Calculated properties

Task: estimate the WC result for tetragonal Ag1 I4 Sc1 (space group I-4) (at 3 GPa).
Answer: calculated minimum direct band gap 2.413 eV

Task: estimate the DFT (r2SCAN) result for rhombohedral ordered In0.8Al0.2N (space group R3m) (-1.5% uniaxial strain along [1-100]) (remark: without LO-TO splitting).
Answer: ω_max(Γ) 765 1/cm